DFT results

ScZrGa4 [F-43m] by DFT (PBEsol) → incompressibility 109 GPa
CdZn4S3Te2 [R3m], -0.75% biaxial strain in the (11-20) plane by Stillinger-Weber (force field) → average volume per atom 24.0 Å³/atom
MoPdNi2Ge2 [P4mm] by TASK → computed band gap 0.00 eV
TaCu2 [I4/mmm] by hybrid DFT (HSE06) → lowest optical phonon frequency at Γ (imaginary shown as negative) 139.3 cm^-1
V6PtNi [Pm-3] by PET-OMat-S (machine-learned potential) → lowest optical phonon frequency at Γ (imaginary shown as negative) 130.0 cm^-1
TiTaCu [P4/nmm], at 9 GPa by r2SCAN+SOC → average volume per atom 14.7 Å³/atom
Ni3N [P6322] by r2SCAN+rVV10 → average volume per atom 9.5 Å³/atom
Cu2CaGeSe4 [I-42m] by DFT (PBEsol) → computed lowest direct band-gap energy E_dir 0.644 eV
Ag2Zn [Fmmm] by DFT (r2SCAN) → density of electronic states g(E) within roughly 0.2 eV on either side of the Fermi level 0.265 states/eV per atom, mean Fermi velocity ⟨vF⟩ 11.82 10⁵ m/s
CaZnSn [F-43m] by MS1 → density of electronic states g(E) within roughly 0.2 eV on either side of the Fermi level 0.129 states/eV per atom
Cd2Mg2SeTe3 [P3m1], applied [1-100]–[11-20] shear of +1.5% by DFT (PBEsol) (remark: doubtful) → average electronic part of the relative permittivity 6.764, directionally averaged long-wavelength refractive index 2.601
tetragonal CHN [I4mm], under 6 GPa by HSE06+D3 → average volume per atom 9.6 Å³/atom
RbMgTlF4 [I4mm] by hybrid DFT (HSE06) → computed lowest direct band-gap energy E_dir 5.351 eV
Cd4SeTe3 [Pm] by hybrid DFT (HSE06) → computed lowest direct band-gap energy E_dir 1.327 eV
WRu2Zn [Fm-3m] by revTPSS → density of electronic states g(E) within roughly 0.2 eV on either side of the Fermi level 0.153 states/eV per atom, mean Fermi velocity ⟨vF⟩ 4.948 10⁵ m/s
MgCd2Hg2Te5 [Imm2] by MACE-MPA-0 (machine-learned potential) (remark: without LO-TO splitting) → highest optical phonon frequency at Γ 234 cm^-1